DFT results

a-SiO₂ with OH coverage of 4.1 nm⁻², C atom (in C8H18MoN2; bonded to N and 3 C; C-N 1.45 Å, C-C 1.53 Å) of the adsorbed product of the step O-H* + O-Mo(NtBu)2(NMe2)* → (O)2Mo(NtBu)2* + HNMe2 (earlier: Mo(NtBu)2(NMe2)2 binds at O-H and loses NMe2 as HNMe2), coverage 0.69 per nm²; r2SCAN ΔSCF on r2SCAN+rVV10 geometries (remark: not checked against measurements; one small patch, and a learned potential made the glass; the surface is metastable, as it has a lower form; the product may have lower forms); core-level C 1s binding-energy shift (relative to C bonded to N and 3 C in gaseous Mo(NtBu)2(NMe2)2) 0.20 eV; initial-state part of the C 1s shift (relative to C bonded to N and 3 C in gaseous Mo(NtBu)2(NMe2)2) 0.73 eV; final-state (screening) part of the C 1s shift (relative to C bonded to N and 3 C in gaseous Mo(NtBu)2(NMe2)2) -0.53 eV
HCl adsorbed on the clean, buckled-dimer Si(100)-p(2×2) surface, coverage 0.85 per nm², intact; HSE06-D3//r2SCAN+rVV10 (remark: the same calculation in r2SCAN+rVV10 missed its lab check; at best metastable, as a reacted form is lower in r2SCAN+rVV10); E_slab+ads − E_slab − E_ads,free -0.43 eV
a-InGaZnO₄ (cooling rate 3 K/ps), O atom (bonded to 1 In, 1 Ga and 1 Zn; 3.92 Å from the defect) at an O vacancy (charge 0; the missing O was bonded to 2 Ga and 1 Zn; nearest metals Ga at 1.4 Å, Zn at 1.4 Å, Ga at 2.1 Å, Zn at 3.5 Å and Zn at 3.6 Å); HSE06 on r2SCAN geometries (remark: such values missed their lab check; a learned potential made the glass); ¹⁷O QCC (C_Q) 5.42 MHz
rutile TiO2 in P42/mnm, Mn on Ti's site; DD-RSH-CAM (remark: this charge state isn't settled); d_min(Mn–O), q = +3 1.84 Å; distance of the Mn atom from the lattice site, charge +3 0.08 Å; d_min(Mn–O), q = +2 1.89 Å; distance of the Mn atom from the lattice site, charge +2 0.01 Å; d_min(Mn–O), q = 0 1.90 Å; distance of the Mn atom from the lattice site, charge 0 0.00 Å